YCu3P2 (P-3m1), (11-20) surface, 3.9 Å film by HSE => ionisation energy 4.61 eV
monoclinic Ag2HgSiS2Se2 (C2) by r2SCAN+D3(BJ) => calculated largest gap near EF 0.647 eV, calculated energy separation between the highest filled and lowest empty states 0.647 eV
monoclinic KNbO3 (Pm), lanthanum substitutional on potassium (LaK), substituted fraction x = 1/6 by GGA-PBEsol => a-axis lattice constant 3.998 Å, lattice constant b 3.987 Å, unit-cell parameter c 3.995 Å, average nearest-neighbor distance at the 12-coordinate dopant site 2.738 Å, relative variation of the volume per atom -0.633 %
cubic Ca4H7F (P-43m) by r2SCAN+rVV10 (remark: doubtful: it includes the strain energy of another functional's geometry) => enthalpy of formation -1.11 eV atom⁻¹
Sc5RhAu4 (P4/mmm), neutral Au vacancy (14-fold site), 40-atom cell, from the pure elements by rMS-RPBEl (remark: doubtful: it includes the strain energy of another functional's geometry) => formation energy 2.16 eV
tetragonal PdZrSb2(100) surface (P4/nmm), 6.3 Å thick film by HSE (remark: doubtful: it includes the strain energy of another functional's geometry) => specific surface energy 1.08 J m⁻²
monoclinic Cd2HgZnTe4 (Pm), neutral mercury vacancy (VHg), 32-atom simulation cell by HSE (remark: doubtful: the moment doesn't fit the electron count, so bands are partly filled on this k-mesh) => calculated largest gap near EF 1.114 eV, calculated energy separation between the highest filled and lowest empty states 0.000 eV, net spin magnetisation per cell 1.25 Bohr magnetons, largest single-site spin moment (m_max) 0.198 Bohr magnetons
tetragonal Cs2AgAuCl2Br4(100) surface (I4/mmm), 15.1 Å thick film by HSE => mean distance to the closest neighbouring atom 2.674 Å, slab thickness between the outermost nuclei 15.25 Å, closest atom–atom distance 2.347 Å